First-principles data

r²SCAN gives MgRuSn in I4mm, #107 a states at the Fermi level of 0.091 per eV per atom.

r²SCAN predicts that Cu3InS4 in I-42m, #121 has a states at the Fermi level of 0.73 per eV per atom.

r²SCAN predicts that Fe6IrGe in P4/mmm, #123 has a states at the Fermi level of 0.62 per eV per atom.

r²SCAN gives PrCu2In in Fm-3m a states at the Fermi level of 0.32 per eV per atom.

r2SCAN+rVV10 predicts that Sb4Te3 in R-3m has a states at the Fermi level of 0.040 per eV per atom.

r²SCAN predicts that CuAg2Au6 in C2/m has a states at the Fermi level of 0.26 per eV per atom.

r²SCAN gives FeCoRhIr in Pmmm a states at the Fermi level of 0.56 per eV per atom.

r²SCAN gives Au6AlBi in P4/mmm, #123 a states at the Fermi level of 0.34 per eV per atom.